DFT results

| Formula | Case | Theory | Remark | Absolute IR intensity A per cell (E-field perpendicular to the surface) [km/mol] |
|---|---|---|---|---|
| hydroxylated monoclinic HfO2(001), with 7.6 bridging OH per nm² | band of the rock of CH3 bonded to Si (mixed with the antisymmetric Si-C stretch of CH3 bonded to Si; the 3rd highest in wavenumber of 3 such; 2 modes per cell) at the reacting site after the step O-H* + SiMe3(NMe2) → O-SiMe3* + HNMe2, 1.1 nm² cell | r2SCAN+rVV10 | not checked against measurements; the product may have lower forms | 0.6 |
| a-SiO$_{2}$ surface at a coverage of 4.1 OH/nm² | band of the skeletal bend at N bonded to two C and Hf (mixed with the skeletal bend at Hf bonded to three N and O; 2 modes per cell) at the reacting site after the step O-H* + Hf(NEtMe)4 → O-Hf(NEtMe)3* + HNEtMe, 1.5 nm² cell | rev-vdW-DF2 | not checked against measurements; one small patch, and a learned potential made the glass; the product may have lower forms; less sure, as it couples to atoms that were held | 3.9 |
| H-terminated Si(100)-(2×1) (one H per dimer atom) | band of the umbrella of CH3 bonded to Si (3 modes per cell) at the reacting site after the step Si-H* + SiMe3(NMe2) → Si-SiMe3* + HNMe2, 1.2 nm² cell | PBEsol | not checked against measurements; the product may have lower forms | 5.8 |
| AlN(10-10), with one F on each top Al and one H on each top N | band of the bend of NH bonded to three Al (12 modes per cell), 0.9 nm² cell | rev-vdW-DF2 | not checked against measurements | 29 |
| amorphous Al2O3 with 7.2 OH per nm² | band of the Al-O stretch of OH bonded to Al (mixed with the motion of the slab's own bonds; one mode per cell) at the reacting site before the step O-H* + SiMe3(NMe2) → O-SiMe3* + HNMe2, 1.1 nm² cell | r2SCAN+rVV10 | not checked against measurements; one small patch, and a learned potential made the glass | 31 |
| Ge(111) with each topmost Ge atom capped by a single Cl | band of the Ge-Cl stretch of Cl bonded to Ge (mixed with the motion of the slab's own bonds; 9 modes per cell), 1.2 nm² cell | PBEsol | not checked against measurements | 48 |
| (0001) face of beta-Si$_{3}$N$_{4}$ carrying 6.0 NH$_{2}$ sites and 6.0 NH sites per nm² | band of the symmetric C-H stretch of CH3 bonded to Si (one mode per cell) at the reacting site after the step N-H* + SiMe2(NMe2)2 → N-SiMe(NMe2)2* + CH4, 1.5 nm² cell | r2SCAN+rVV10 | not checked against measurements; the product may have lower forms | 4.8 |
| otherwise clean GaN(10-10) | band of the bend of NH bonded to three Ga (2 modes per cell) at the reacting site before the step H* + H* → H2(g) (at two bonded surface atoms (Ga-H and N-H)), 1.3 nm² cell | rev-vdW-DF2 | not checked against measurements | 5.8 |